Within r2SCAN with spin–orbit coupling, holes in WO$_{2}$F$_{2}$ in Pmc2$_{1}$, No. 26 is found to have a Seebeck coefficient α for a doping density of 1e+18/cm³ at 900 K of 719 μV/K, a Seebeck coefficient α for a doping density of 1e+19/cm³ at 900 K of 521 μV/K, a Seebeck coefficient α for a doping density of 1e+20/cm³ at 900 K of 322 μV/K and a Seebeck coefficient α for a doping density of 1e+21/cm³ at 900 K of 125 μV/K.
Within r2SCAN with spin–orbit coupling, holes in Cd$_{2}$GeP$_{4}$ in Pnma, No. 62 (remark: The undoped crystal's own electrons and holes change the coefficient by 10 μV/K or more up to 10¹⁸ per cm³ at 900 K, and the second set's often at heavier doping and lower temperature too. Those values hang on the gap, and on giving electrons and holes the same relaxation time. r2SCAN usually makes a gap too narrow. HSE06 gives these bands a gap of 1.26 eV) is found to have a Seebeck coefficient α for a doping density of 1e+18/cm³ at 900 K of 343 μV/K, a Seebeck coefficient α for a doping density of 1e+19/cm³ at 900 K of 447 μV/K, a Seebeck coefficient α for a doping density of 1e+20/cm³ at 900 K of 260 μV/K and a Seebeck coefficient α for a doping density of 1e+21/cm³ at 900 K of 101 μV/K.
Holes in terbium nitride TbN in Fm-3m, No. 225 was studied in r2SCAN with spin–orbit coupling (remark: The undoped crystal's own electrons and holes change the coefficient by 10 μV/K or more up to 10¹⁹ per cm³ at 600 K and up to 10²⁰ at 900 K, and the second set's often at heavier doping and lower temperature too. Those values, of which some even have their sign reversed, hang on the gap, and on giving electrons and holes the same relaxation time. r2SCAN usually makes a gap too narrow. In the DFT code and without spin-orbit coupling, HSE06 gives these bands a gap of 0.79 eV), where its Seebeck coefficient α for a doping density of 1e+18/cm³ at 900 K equals -108 μV/K, its Seebeck coefficient α for a doping density of 1e+19/cm³ at 900 K equals -1 μV/K, its Seebeck coefficient α for a doping density of 1e+20/cm³ at 900 K equals 282 μV/K and its Seebeck coefficient α for a doping density of 1e+21/cm³ at 900 K equals 167 μV/K.
Electrons in LaYO$_{2}$(O$_{2}$) in Cm, No. 8 was studied in HSE06 with spin–orbit coupling, where its Seebeck coefficient α for a doping density of 1e+18/cm³ at 900 K equals -797 μV/K, its Seebeck coefficient α for a doping density of 1e+19/cm³ at 900 K equals -599 μV/K, its Seebeck coefficient α for a doping density of 1e+20/cm³ at 900 K equals -402 μV/K and its Seebeck coefficient α for a doping density of 1e+21/cm³ at 900 K equals -212 μV/K.
Holes in Li$_{2}$ZnGeO$_{4}$ in Pmn2$_{1}$, No. 31 was studied in r2SCAN with spin–orbit coupling, where its Seebeck coefficient α for a doping density of 1e+18/cm³ at 900 K equals 897 μV/K, its Seebeck coefficient α for a doping density of 1e+19/cm³ at 900 K equals 698 μV/K, its Seebeck coefficient α for a doping density of 1e+20/cm³ at 900 K equals 500 μV/K and its Seebeck coefficient α for a doping density of 1e+21/cm³ at 900 K equals 303 μV/K.
Within HSE06 with spin–orbit coupling, holes in Ba3Sr4O7 in Immm is found to have a Seebeck coefficient α for a doping density of 1e+18/cm³ at 900 K of 813 μV/K, a Seebeck coefficient α for a doping density of 1e+19/cm³ at 900 K of 615 μV/K, a Seebeck coefficient α for a doping density of 1e+20/cm³ at 900 K of 418 μV/K and a Seebeck coefficient α for a doping density of 1e+21/cm³ at 900 K of 229 μV/K.
Within r2SCAN with spin–orbit coupling, holes in BaP2O6 in P212121 (remark: The holes are so heavy that they may hop rather than move in bands, which the calculation assumes) is found to have a Seebeck coefficient α for a doping density of 1e+18/cm³ at 900 K of 814 μV/K, a Seebeck coefficient α for a doping density of 1e+19/cm³ at 900 K of 615 μV/K, a Seebeck coefficient α for a doping density of 1e+20/cm³ at 900 K of 416 μV/K and a Seebeck coefficient α for a doping density of 1e+21/cm³ at 900 K of 215 μV/K.
Holes in Sr3BiN in Pm-3m was studied in r2SCAN with spin–orbit coupling (remark: The undoped crystal's own electrons and holes change the coefficient by 10 μV/K or more up to 10¹⁸ per cm³ at 600 K and up to 10¹⁹ at 900 K, and the second set's often at heavier doping and lower temperature too. Those values hang on the gap, and on giving electrons and holes the same relaxation time. r2SCAN usually makes a gap too narrow. HSE06 gives these bands a gap of 0.58 eV), where its Seebeck coefficient α for a doping density of 1e+18/cm³ at 900 K equals 43 μV/K, its Seebeck coefficient α for a doping density of 1e+19/cm³ at 900 K equals 228 μV/K, its Seebeck coefficient α for a doping density of 1e+20/cm³ at 900 K equals 152 μV/K and its Seebeck coefficient α for a doping density of 1e+21/cm³ at 900 K equals 87 μV/K.
Electrons in BaSrGeO$_{4}$ in P2$_{1}$2$_{1}$2$_{1}$, No. 19 was studied in r2SCAN with spin–orbit coupling, where its Seebeck coefficient α for a doping density of 1e+18/cm³ at 900 K equals -523 μV/K, its Seebeck coefficient α for a doping density of 1e+19/cm³ at 900 K equals -327 μV/K and its Seebeck coefficient α for a doping density of 1e+20/cm³ at 900 K equals -148 μV/K.
Within HSE06 with spin–orbit coupling, electrons in B-Ta$_{2}$O$_{5}$ is found to have a Seebeck coefficient α for a doping density of 1e+18/cm³ at 900 K of -824 μV/K, a Seebeck coefficient α for a doping density of 1e+19/cm³ at 900 K of -626 μV/K, a Seebeck coefficient α for a doping density of 1e+20/cm³ at 900 K of -427 μV/K and a Seebeck coefficient α for a doping density of 1e+21/cm³ at 900 K of -229 μV/K.
Electrons in Cu$_{3}$TaTe$_{2}$Se$_{2}$ in Cmm2, No. 35 was studied in HSE06 with spin–orbit coupling, where its Seebeck coefficient α for a doping density of 1e+18/cm³ at 900 K equals -736 μV/K, its Seebeck coefficient α for a doping density of 1e+19/cm³ at 900 K equals -537 μV/K, its Seebeck coefficient α for a doping density of 1e+20/cm³ at 900 K equals -340 μV/K and its Seebeck coefficient α for a doping density of 1e+21/cm³ at 900 K equals -146 μV/K.
Within r2SCAN with spin–orbit coupling, holes in Y$_{4}$Si$_{2}$O$_{7}$S$_{3}$ in I4$_{1}$/amd, No. 141 (remark: The holes are so heavy that they may hop rather than move in bands, which the calculation assumes) is found to have a Seebeck coefficient α for a doping density of 1e+18/cm³ at 900 K of 781 μV/K, a Seebeck coefficient α for a doping density of 1e+19/cm³ at 900 K of 582 μV/K, a Seebeck coefficient α for a doping density of 1e+20/cm³ at 900 K of 384 μV/K and a Seebeck coefficient α for a doping density of 1e+21/cm³ at 900 K of 189 μV/K.